## niobium-doped R3m InGaZnO4 with a dopant concentration of 1.4×10²¹ cm⁻³ (11.1% of the zinc sites), crystal with Ga and Zn in separate layers, periodic array of neutral dopants, at the undoped r2SCAN lattice, no spin-orbit coupling
TASK on r2SCAN geometries results
remark: not checked against measurements
share of the conduction band edge on Nb: 0.6 %
spin splitting of the conduction band edge (minority minus majority): 0.057 eV

## SnO2:Nb (P42/mnm, 4.17% of the Sn sublattice, [Nb] = 1.1×10²¹ cm⁻³), periodic array of neutral dopants, at the undoped r2SCAN lattice, no spin-orbit coupling
r²SCAN results
remark: not checked against measurements; dopant states pin the Fermi level, so the carrier count is an estimate
share of the conduction band edge on Nb: 0.9 %
spin splitting of the conduction band edge (minority minus majority): 0.014 eV

## niobium-doped R3m InGaZnO4 with a dopant concentration of 1.4×10²¹ cm⁻³ (11.1% of the gallium sites), crystal with Ga and Zn in separate layers, periodic array of neutral dopants, at the undoped r2SCAN lattice, site symmetry m, no spin-orbit coupling
LAK on r2SCAN geometries results
remark: not checked against measurements; another form is close in energy, and other methods may prefer it
share of the conduction band edge on Nb: 1.0 %
spin splitting of the conduction band edge (minority minus majority): 0.016 eV

## niobium-doped R3m InGaZnO4 with a dopant concentration of 3.1×10²¹ cm⁻³ (25% of the indium sites), crystal with Ga and Zn in separate layers, periodic array of neutral dopants, at the undoped r2SCAN lattice, site symmetry 3m, no spin-orbit coupling
TASK on r2SCAN geometries results
remark: not checked against measurements; another form is close in energy, and other methods may prefer it; dopant states pin the Fermi level, so the carrier count is an estimate
share of the conduction band edge on Nb: 9.4 %
spin splitting of the conduction band edge (minority minus majority): 0.194 eV